Task: estimate the r2SCAN+rVV10 result for the etch step (*Si)2(*SiH)Si(NH2) + H2O(g) → (*Si)2Si(NH2)(OH) + *SiH2 (H2O breaking the Si-Si dimer bond) on H/Si(100)-(2×1) with H-Si-Si-H dimers (1.18 nm² cell) (remark: its k-points omit Γ, so the gap may be too wide).
Answer: highest occupied level of the slab (before the step, relative to vacuum) -4.96 eV and lowest unoccupied level of the slab (before the step, relative to vacuum) -3.28 eV

Q: What does r2SCAN+rVV10 give for the etch step (*N)2(*NH)Si(NH2) + HF(g) + NH3(g) → (*N)2(*NH)SiF + NH3(g) + NH3(g) (HF replacing NH2, with NH3 as the proton's relay) on amorphous Si3N4 surface terminated with 4.3 NH2 and 4.3 NH per nm² (at the Si that starts bonded to N at 1.71, N at 1.71, N at 1.81 and N at 1.85 Å, whose 1.71 Å bond breaks, 1.16 nm² cell) (remark: one patch of a glass that a learned potential made; one site of one small amorphous model; the surface is metastable, as it has a lower form)?
A: The highest occupied level of the slab (before the step, relative to vacuum) is -4.52 eV and the lowest unoccupied level of the slab (before the step, relative to vacuum) is -0.78 eV.

Q: What does r2SCAN+rVV10 give for the etch step (*O)3SiCl + HF(g) + NH3(g) → (*O)3SiF + HCl(g) + NH3(g) (HF replacing Cl, with NH3 as the proton's relay) on Cl-terminated α-cristobalite SiO2(101) (4.9 Cl nm⁻²) (1.63 nm² cell)?
A: The highest occupied level of the slab (before the step, relative to vacuum) is -8.57 eV, the lowest unoccupied level of the slab (before the step, relative to vacuum) is -1.77 eV, the highest occupied level of the slab (after the step, with any gaseous product gone, relative to vacuum) is -8.61 eV and the lowest unoccupied level of the slab (after the step, with any gaseous product gone, relative to vacuum) is -1.82 eV.

Task: estimate the r2SCAN+rVV10 result for the etch step (*Ge)(*GeH)2GeH + H2O(g) + H2O(g) → (*Ge)(*GeH)GeH(OH) + *GeH2 + H2O(g) (H2O breaking the Ge-Ge chain bond, with a second H2O as the proton's relay) on Ge(110), with one H on each top Ge atom (1.36 nm² cell) (remark: its k-points omit Γ, so the gap may be too wide).
Answer: highest occupied level of the slab (before the step, relative to vacuum) -4.97 eV, lowest unoccupied level of the slab (before the step, relative to vacuum) -2.84 eV and highest occupied level of the slab (after the step, with any gaseous product gone, relative to vacuum) -5.16 eV

Task: estimate the r2SCAN+rVV10 result for the etch step (*Ge)(*GeF)(*Si)SiF + HF(g) → (*Ge)(*GeF)SiF2 + *SiH (HF breaking the Si-Si back bond) on Si0.5Ge0.5(100)-(2×1), with one F on each dimer atom (at the Si that starts bonded to F at 1.59, Si at 2.35, Ge at 2.39 and Ge at 2.47 Å, whose 2.35 Å bond breaks, 1.22 nm² cell) (remark: its k-points omit Γ, so the gap may be too wide; one random arrangement of the alloy).
Answer: highest occupied level of the slab (before the step, relative to vacuum) -7.05 eV and lowest unoccupied level of the slab (before the step, relative to vacuum) -5.64 eV

Task: estimate the r2SCAN+rVV10 result for initially clean anatase TiO2(101) after adsorption of 1.7 HCl/nm² (1.16 nm² cell).
Answer: highest occupied level of the slab (relative to vacuum) -8.02 eV and lowest unoccupied level of the slab (relative to vacuum) -5.44 eV

Q: What does r2SCAN+rVV10 give for hydroxylated α-Al2O3(0001), with 15.3 bridging OH per nm², after adsorbing 1.5 HF per nm² (1.37 nm² cell) (remark: a rebuilt layer, which a real surface needn't reach)?
A: The highest occupied level of the slab (relative to vacuum) is -5.92 eV and the lowest unoccupied level of the slab (relative to vacuum) is -0.58 eV.

Q: What does r2SCAN+rVV10 give for a full inhibitor layer of pinacolborane (bound by HBpin + H* → BC6H12O2* + H2) on a-HfO2 slab with 6.7 surface OH per nm² (1.19 nm² cell, 3.3 molecules per nm²) (remark: one patch of a glass that a learned potential made; sensitive to the site; the full layer is bonded otherwise than a lone molecule)?
A: The highest occupied level of the slab (relative to vacuum) is -5.00 eV and the lowest unoccupied level of the slab (relative to vacuum) is -0.72 eV.

Q: What does r2SCAN+rVV10 give for a neutral Sb atom on Si's site in biaxially strained H-passivated Si(001)-2×1 (ε = −1.5%) (2.29 nm² cell) (remark: its k-points omit Γ, so the gap may be too wide)?
A: The highest occupied level of the slab (with Sb in the top atomic layer, without that site's H, relative to vacuum) is -5.02 eV and the lowest unoccupied level of the slab (with Sb in the top atomic layer, without that site's H, relative to vacuum) is -3.73 eV.

Task: estimate the HSE06-D3(BJ)//r2SCAN+rVV10 result for the (11-20) facet of α-AlF3 (1.39 nm² cell).
Answer: highest occupied level of the slab (relative to vacuum) -11.74 eV and lowest unoccupied level of the slab (relative to vacuum) -3.20 eV

Q: What does HSE06//r2SCAN+rVV10 give for initially bare monoclinic ZrO2(-111), after replacing 10.5 O per nm² by 2 F each (1.33 nm² cell) (remark: a rebuilt layer, which a real surface needn't reach)?
A: The highest occupied level of the slab (relative to vacuum) is -9.71 eV and the lowest unoccupied level of the slab (relative to vacuum) is -4.50 eV.